{"formula": "one F atom replacing one O atom in amorphous In-Ga-Zn oxide (In:Ga:Zn atomic ratio 1:3:6)", "case": "charge state +1, fluoride ion, bond lengths F–Ga 1.91 Å, F–Zn 2.02 and 2.41 Å", "xc": "r2SCAN", "remark": "a learned potential made the glass", "ω_max of the defect (harmonic, host fixed) [1/cm]": 437, "Bader charge of that F [e]": -0.80}
{"formula": "single O₂ molecule in an interstitial position in amorphous 2:1 In-Ga oxide", "case": "charge 0, as a triplet O2 molecule, with O bonded to In at 2.33 Å, In at 2.52 Å, and O bonded to In at 2.64 Å, In at 2.65 Å", "xc": "r2SCAN", "remark": "a learned potential made the glass", "ω_max of the defect (harmonic, host fixed) [1/cm]": 1343, "average net Bader charge on that O [e]": -0.16}
{"formula": "O interstitial in amorphous In-Ga-O (In:Ga = 3:1)", "case": "charge -2, as an oxide ion, with O bonded to In at 2.10 Å, In at 2.17 Å, In at 2.21 Å, In at 2.31 Å", "xc": "r2SCAN", "remark": "a learned potential made the glass", "ω_max of the defect (harmonic, host fixed) [1/cm]": 556}
{"formula": "interstitial O in amorphous In-Ga-Zn oxide (In:Ga:Zn = 3:1:1)", "case": "charge -2, as an oxide ion, with O bonded to Ga at 1.99 Å, In at 2.13 Å, In at 2.14 Å, Ga at 2.17 Å", "xc": "r2SCAN", "remark": "a learned potential made the glass", "ω_max of the defect (harmonic, host fixed) [1/cm]": 544, "Bader charge of that O [e]": -1.30}
{"formula": "interstitial F in amorphous In-Zn oxide (In:Zn = 1:5)", "case": "charge -1, as a fluoride ion, with F bonded to Zn at 2.12 Å, Zn at 2.15 Å, Zn at 2.19 Å", "xc": "r2SCAN", "remark": "a learned potential made the glass", "ω_max of the defect (harmonic, host fixed) [1/cm]": 322, "Bader charge of that F [e]": -0.81}
{"formula": "chlorine substituting for oxygen in amorphous indium zinc oxide with In:Zn = 2:1", "case": "charge +1, as a chloride ion, with Cl bonded to In at 2.53 Å, Zn at 2.58 Å, In at 2.76 Å, In at 2.80 Å", "xc": "r2SCAN", "remark": "a learned potential made the glass", "ω_max of the defect (harmonic, host fixed) [1/cm]": 240, "Bader charge of that Cl [e]": -0.66}
{"formula": "fluorine substituting for oxygen in amorphous gallium zinc oxide with Ga:Zn = 2:1", "case": "charge state -1, fluoride (F⁻) plus two nearby trapped electrons, F bonded to Ga (1.85 Å) and Zn (2.29 Å)", "xc": "r2SCAN", "remark": "a learned potential made the glass", "ω_max of the defect (harmonic, host fixed) [1/cm]": 453, "Bader charge of that F [e]": -0.79}
{"formula": "Cl on O's site in amorphous InGaZnO4 (cooled at 270 K/ps)", "case": "charge +1, as a chloride ion, with Cl bonded to Ga at 2.26 Å, Zn at 2.41 Å, Zn at 2.73 Å", "xc": "r2SCAN", "remark": "a learned potential made the glass", "ω_max of the defect (harmonic, host fixed) [1/cm]": 286, "Bader charge of that Cl [e]": -0.64}